Computed values

| Formula | Symmetry | System | Method | Remark | Result |
|---|---|---|---|---|---|
| trigonal NiMnS2 | P-3m1 | - | r²SCAN+rVV10 | - | atomic volume 15.2 Å3/atom |
| trigonal CaMnZnP2 | P3m1 | - | r²SCAN | - | ΔE_f -0.91 eV/atom |
| Bi4O5S | P-1 | - | r²SCAN+rVV10 | - | ΔE_f -1.19 eV/atom |
| tetragonal Ag2CuVTe4 | P-42m | - | r²SCAN+rVV10 | - | atomic volume 29.1 Å3/atom |
| orthorhombic ordered Hg0.4Zn0.6Te | Cmc21 | - | r²SCAN+rVV10 | - | atomic volume 30.5 Å3/atom |
| Li7SbSe2 | I4/mmm | (102) surface | r²SCAN | may be polar | E_surf 0.51 J/m² |
| Cu2AsF | P-1 | - | r²SCAN+rVV10 | - | calculated E_g 0.00 eV |
| orthorhombic VMn2Co3B3 (0 0 1) | Pmma | - | r²SCAN | - | E_surf 3.00 J/m² |
| orthorhombic GaRuO4 | P21212 | - | HSE | - | atomic volume 10.1 Å3/atom |
| tetragonal Ti2MnFeRuCu | P4/nmm | - | r²SCAN | - | magnetic moment per atom 0.06 μ_B/atom |
| Si2B11P | Cm | - | r²SCAN | - | K_0 185 GPa |
| ZnTiN2 | Cc | - | HSE | - | calculated minimum vertical gap between the valence and conduction bands 3.59 eV |